First-principles data

GGA-PBEsol run on Ta2AlC MAX phase, Li_Ta defect, 1 in 16 finished: average DOS within approximately ±0.4 eV of the Fermi level = 0.303 states/eV per atom
WC run on Zr4C2N (Cmmm) finished: average DOS within approximately ±0.4 eV of the Fermi level = 0.339 states/eV per atom
BEEF-vdW run on Sc4Ir2In (R-3m), Pt_Ir defect, 1 in 8 finished: average DOS within approximately ±0.4 eV of the Fermi level = 0.637 states/eV per atom
r2SCAN+rVV10 run on NiAgCu6 (Pm), V_Ag^{0} defect, 32-atom cell finished: average DOS within approximately ±0.4 eV of the Fermi level = 0.448 states/eV per atom
HSE run on Ti2PtNiCu2Al2 (P-4m2) finished: average DOS within approximately ±0.4 eV of the Fermi level = 0.323 states/eV per atom
r2SCAN+SOC run on Nb2Mo4IrAl (Pm) finished: average DOS within approximately ±0.4 eV of the Fermi level = 0.924 states/eV per atom
GGA-PBEsol run on Y2RhPd (P4/mmm) finished: average DOS within approximately ±0.4 eV of the Fermi level = 0.564 states/eV per atom
r2SCAN+rVV10 run on RuWO5 (Pmma) finished: average DOS within approximately ±0.4 eV of the Fermi level = 0.244 states/eV per atom
rVV10 run on Sn5Te6 (C2/m), Sb substituting for Sn (site 1 of 3), 1 in 15 finished: average DOS within approximately ±0.4 eV of the Fermi level = 0.498 states/eV per atom
SOGGA run on TaMo5 (C2/m) finished: average DOS within approximately ±0.4 eV of the Fermi level = 0.539 states/eV per atom
r²SCAN run on ZrTi3Fe4 (P4/mmm), V_Fe^{0} defect, 32-atom cell finished: average DOS within approximately ±0.4 eV of the Fermi level = 0.341 states/eV per atom
r2SCAN+SOC run on FeCo2Ga (Fm-3m) finished: average DOS within approximately ±0.4 eV of the Fermi level = 0.463 states/eV per atom, largest atomic spin magnetic moment = 2.923 Bohr magnetons, largest single-atom μ_orb (magnitude) = 0.041 Bohr magnetons
r2SCAN+SOC run on Ta4NbIr5 (P4/mmm), Sc_Ta defect (site 2 of 2), 1 in 16 finished: average DOS within approximately ±0.4 eV of the Fermi level = 0.763 states/eV per atom
r²SCAN run on Co4Si5 (P2_1/m), Fe_Co defect (site 1 of 4), 1 in 16 finished: average DOS within approximately ±0.4 eV of the Fermi level = 0.373 states/eV per atom
HSE run on Ti2CrZn (P4/mmm), Ta_Ti defect, 1 in 16 finished: average DOS within approximately ±0.4 eV of the Fermi level = 0.613 states/eV per atom
AM05 run on Ti3GaC (Cmmm), V_Ti^{0} defect (site 3 of 3), 30-atom cell finished: average DOS within approximately ±0.4 eV of the Fermi level = 0.704 states/eV per atom